{"compound": "H3CdSI3", "space_group": "P1", "system": "sheet, 4 layers", "method": "rVV10", "cleavage energy [J m⁻²]": 0.25}
{"compound": "tetragonal AgLiMnAsTe₄", "space_group": "I4̄, tetragonal", "method": "optB86b-vdW", "net magnetic moment μ [μB per atom]": 0.50}
{"compound": "Hf2ZrS4Se2", "system": "neutral Hf vacancy (site 2 of 2) in a sheet, 36-atom cell", "method": "PBEsol", "remark": "doubtful: the moment doesn't fit the electron count, so bands are partly filled on this k-mesh", "net spin magnetic moment per cell [μB]": 0.926, "largest on-site spin moment [μB]": 0.153}
{"compound": "rhombohedral LiAuH₂ (lithium gold hydride)", "space_group": "R3̄m, rhombohedral", "method": "HSE06", "heat of formation [eV/atom]": -0.25}
{"compound": "Sc5AlN6", "space_group": "Cmmm", "system": "(010) surface, 13.2 Å film", "method": "PET-OMAD-S (machine-learned potential)", "surface energy per unit area [J m⁻²]": 1.22}
{"compound": "Ti3Ir2NiIn2Al", "space_group": "Amm2", "method": "r2SCAN", "density of states within about 0.2 eV of the Fermi energy [states/eV per atom]": 0.260}
{"compound": "Ca2Rh4NiB4", "space_group": "Fmmm", "system": "Au substituting for Rh (site 1 of 2), 1 in 12", "method": "HSE06", "ΔE_sub [eV]": 2.23}
{"compound": "tetragonal La₂AuGe (lanthanum gold germanide)", "space_group": "P4/mmm, tetragonal", "method": "MACE-MPA-0 (machine-learned potential)", "heat of formation [eV/atom]": -0.75}
{"compound": "tetragonal Si₅C₃", "space_group": "I4̄2m, tetragonal", "system": "neutral Si self-interstitial, supercell of 32 atoms, under carbon-rich conditions", "method": "WC", "remark": "doubtful: it includes the strain energy of another functional's geometry", "defect formation energy [eV]": 4.78}
{"compound": "monoclinic intermetallic MgZr₂", "space_group": "C2/m, monoclinic", "system": "Hf on the Zr site, 1 in every 24 substituted", "method": "MACE-MPA-0 (machine-learned potential)", "ΔE_sub [eV]": 0.01}
{"compound": "orthorhombic intermetallic FeCo₄Pd₆Cu", "space_group": "Pmm2, orthorhombic", "method": "r2SCAN", "density of states within about 0.4 eV of the Fermi energy [states/eV per atom]": 0.730, "spin polarization P close to the Fermi level [%]": -63.12, "largest on-site spin moment [μB]": 3.362}
{"compound": "orthorhombic BaMgCuSe₃ (barium magnesium copper selenide)", "space_group": "Cmcm, orthorhombic", "method": "optB88-vdW", "density of states within about 0.4 eV of the Fermi energy [states/eV per atom]": 0.654}
{"compound": "5H-CaAlSi", "space_group": "P6̄m2, hexagonal", "system": "Cd on the Ca site (site 3 of 3), 1 in every 15 substituted", "method": "PBEsol", "remark": "doubtful", "ΔE_sub [eV]": 2.31}
{"compound": "monoclinic InGa₂As₂Sb", "space_group": "Cm, monoclinic", "system": "neutral H at an interstitial site, relative to the pure elements, supercell of 36 atoms", "method": "r2SCAN", "defect formation energy [eV]": 1.67}
{"compound": "cubic Ti₂Rh₆B (titanium rhodium boride)", "space_group": "Fm3̄m, cubic", "system": "(111) surface plane, film thickness 4.5 Å", "method": "PBEsol", "work function [eV]": 5.14}
{"compound": "tetragonal Zr₂N (zirconium nitride)", "space_group": "I4₁/amd, tetragonal", "system": "(101) surface plane, film thickness 8.1 Å", "method": "vdW-DF", "density of states within about 0.2 eV of the Fermi energy [states/eV per atom]": 1.014}